First-principles data

Bi2 Pb1 Se2 Te2 (space group R3̄m), start: HSE06 / G₀W₀@HSE06 with spin-orbit coupling / class margin from G₀W₀ quasiparticle energies 0.33 eV / E_inv (G0W0, negative for inverted bands) -0.33 eV